{"formula": "reaction Ru(Me-amd)2* → Ru(Me-amd)* + Me-amd* on Ru(10-15)", "case": "Me-amd: N,N'-dimethylacetamidinate", "xc": "rev-vdW-DF2", "remark": "the barrier may be too low, as DFT didn't follow the whole path; the barrier may be far too high, as the path may not begin at the reactant's lowest pose", "Ru-N distance in the transition state (breaking bond) [Å]": 2.65, "magnitude of the transition state's imaginary frequency (rigid slab) [cm-1]": 45, "net Bader charge on the adsorbate in the transition state [e]": -0.53, "zero-point correction to the forward barrier [eV]": -0.01}